Simulation summary

compound & space group & system & theory & remark & result \\
\hline
a free-standing (001) film of 6 cation layers cut from polar orthorhombic (Pca21) HfO2 & - & polar axis c, with 2 × (O replaced by NH) on each face per 26 Å² cell, faces named by its polarization as cut & HSE06 on r²SCAN+rVV10 geometries & not checked against measurements; the film left that phase as it relaxed, and what it became depends on the search; sensitive to the arrangement of H; the k-mesh can miss a band edge & ionization potential of the positively poled surface 5.44 eV; ionisation potential at the negatively polarised face 5.44 eV; EA (positive polar face) 1.13 eV; χ (P⁻ surface) 1.13 eV; calculated band-gap energy (counting any surface states) 4.31 eV \\
gaseous WCl5 & - & 10 Pa mixed with 100 Pa of N2 & PBE0-D3(BJ) & not checked against measurements; spin-orbit coupling is treated only roughly; a ground state's spin is unsure & log₁₀ of the equilibrium monomer fraction on a formula-unit basis at 100 °C 0.0; log₁₀ of the equilibrium monomer fraction on a formula-unit basis at 200 °C 0.0; log₁₀ of the equilibrium monomer fraction on a formula-unit basis at 300 °C 0.0; log₁₀ of the equilibrium monomer fraction on a formula-unit basis at 400 °C 0.0 \\
MoSi2 & I4/mmm & randomly placed Mo vacancies, 3.2 per 100 lattice sites, or 10% of the Mo sites & PBEsol & - & RMS atomic displacement from lattice sites 0.06 Å; largest principal strain against the perfect crystal at equal volume (in any cell, uncertain by up to 2 points) 0.5 % \\
m-HfO2 (P21/c) with Ce on 12.5% of cation sites, layered dopant ordering in contiguous cation planes normal to the polar-phase c axis & - & Hf28Ce4O64 periodic cell, no epitaxial constraint, relaxed lattice & r2SCAN & not checked against measurements & calculated band-gap energy (counting any defect levels) 2.29 eV \\
BF2Cl → BF2 + Cl (gas phase) & - & - & B2GP-PLYP-D3(BJ)//ωB97X-D3(BJ) & not checked against measurements & bond dissociation energy at 0 K 5.13 eV \\
alpha-quartz SiO2 & P3221 & Sn on Si's site next to interstitial O, charge +2, spin 1, about C1 symmetry, nucleus: O with 1 O at 1.22 Å, part of the defect and with the most spin & r²SCAN on HSE06 geometries & - & ¹⁷O NQCC -8.74 MHz; spin-up minus spin-down electron count in the atom's Voronoi cell 1.137 electrons \\
Ir(111) with 5.9 Cl per nm² on its terrace & - & etch step *IrCl3 + *Cl → IrCl4(g) (the Ir is an adatom, and takes Cl from the terrace), 1.02 nm² cell & r²SCAN+rVV10 & - & Ir-Cl separation at the saddle point (bond formed in the reaction) 2.66 Å; lower bound on ν‡, the imaginary frequency at the saddle point 99 1/cm \\
bare InP(110) & - & reaction AsH2C(CH3)3(g) → AsHC(CH3)3* + H* (dissociative adsorption; AsHC(CH3)3 goes to the In atom and H to the P atom) at two top atoms that surface each other across a trough (bare In and bare P), lateral cell size 1.47 nm² & transition-state theory on r²SCAN+rVV10 & this method missed its lab check on barriers & log10 of the rate constant (s⁻¹) for reaction from the adsorbed state at 400 °C 10.3; log10 of the rate constant (s⁻¹) for reaction from the adsorbed state at 550 °C 10.7; log10 of the rate constant (s⁻¹) for reaction from the adsorbed state at 700 °C 11.1 \\
the gas-phase dissociation SnH2Cl2⁺ → SnH2Cl + Cl⁺ & - & - & ωB97M-V//ωB97X-D3(BJ) & not checked against measurements & ΔE_diss(0 K) 6.22 eV \\
Ce-substituted Pbca ZrO2 (antipolar orthorhombic), Ce/(all cations) = 6.25% & - & in-plane lattice fixed to the polar phase's (001) plane at -2% biaxial strain, most stable orientation of this phase, one Zr30Ce2O64 special quasirandom structure & r2SCAN & not checked against measurements & shortest axis of the pseudocubic unit cell 4.997 Å; intermediate-length cell edge in the pseudocubic setting 5.199 Å; max(apc, bpc, cpc) 5.295 Å \\
anation of [AlF4(H2O)2]⁻ by F⁻ to [AlF5(H2O)]²⁻ in aqueous media (leaving group H2O) & - & - & ωB97M-V/SMD//B3LYP-D4 with 12 explicit outer waters plus a DLPNO-CCSD(T) correction found without them & the same calculation in ωB97M-V/SMD missed its lab check; the method's mean absolute error on like measurements is 2.3 log units & decadic logarithm of the complexation constant at 25 °C -1.8 \\
B-Nb2O5 & C2/c & H(i) defect & r²SCAN with HSE06 band edges + a polaron self-interaction correction & a lower state may be missing; such peaks were too low in GaN; not checked against measurements & Eem (radiative h⁺ capture, initial charge 0) 2.99 eV \\